DFT results

We ran PBEsol on CuPt₃Y₂(10-10) surface (P6₃/mmc, hexagonal) (9.4 Å film) and found that its density of states within about 0.2 eV of the Fermi level is 0.550 states/eV per atom.
When SnNiSc(110) surface (F-43m, cubic) (4.3 Å film) is calculated with LDA, the density of states within about 0.2 eV of the Fermi level is 1.185 states/eV per atom.
We ran HSE06 on V₅Ge(010) surface (Cmmm, orthorhombic) (12.2 Å film) and found that its density of states within about 0.2 eV of the Fermi level is 0.588 states/eV per atom.
We ran SCAN+rVV10 on NiCoMo₂(100) surface (I4/mmm, tetragonal) (5.5 Å film) (remark: doubtful) and found that its density of states within about 0.2 eV of the Fermi level is 0.768 states/eV per atom, its spin polarisation near the Fermi level is 1.25 % and its largest spin moment on one atom is 1.644 μB.
We ran PBEsol on the (100) surface of Mg5La2Sc (I4/mmm) (7.5 Å film) (remark: doubtful: the cell's symmetry or starting geometry may have kept it from a lower structure) and found that its density of states within about 0.2 eV of the Fermi level is 1.276 states/eV per atom.
We ran MGGAC on a (001) film of VP4 (about 8 Å thick) and found that its density of states within about 0.2 eV of the Fermi level is 0.519 states/eV per atom.
When SnPtSc₂(110) surface (P4/mmm, tetragonal) (9.3 Å film) is calculated with optPBE-vdW, the density of states within about 0.2 eV of the Fermi level is 0.462 states/eV per atom.
We ran PBEsol on ZrScS (P4/nmm, tetragonal) and found that its density of states within about 0.2 eV of the Fermi level is 0.675 states/eV per atom.
We ran r2SCAN on CoTa₅(100) surface (C2/m, monoclinic) (9.6 Å film) (remark: doubtful: the cells may be in different spin or electronic states, so their differences needn't come from the stated change) and found that its density of states within about 0.2 eV of the Fermi level is 0.836 states/eV per atom.
When a (110) film of MoP (about 8 Å thick, with N for the outermost P) is calculated with r2SCAN, the density of states within about 0.2 eV of the Fermi level is 0.694 states/eV per atom.
We ran PBEsol on YTe₂(100) surface (P4/nmm, tetragonal) (19.7 Å film) (remark: doubtful) and found that its density of states within about 0.2 eV of the Fermi level is 0.240 states/eV per atom.
When Ir4Co (I4/m) is calculated with PBEsol+SOC, the density of states within about 0.2 eV of the Fermi level is 1.115 states/eV per atom, the largest spin moment on one atom is 1.020 μB and the largest orbital moment on one atom, in size is 0.049 μB.
We ran optPBE-vdW on GaNb₂N(10-10) surface (P6₃/mmc, hexagonal) (10.8 Å film) and found that its density of states within about 0.2 eV of the Fermi level is 0.565 states/eV per atom.
We ran HSE06 on Hf2CoSi2 (C2/m) and found that its density of states within about 0.2 eV of the Fermi level is 0.430 states/eV per atom.
We ran PBEsol on the (010) surface of Ti7Rh (Immm) (11.2 Å film) and found that its density of states within about 0.2 eV of the Fermi level is 1.501 states/eV per atom.
When RuTiZr₂N₄(100) surface (P2₁/m, monoclinic) (10.2 Å film) is calculated with r2SCAN, the density of states within about 0.2 eV of the Fermi level is 0.302 states/eV per atom.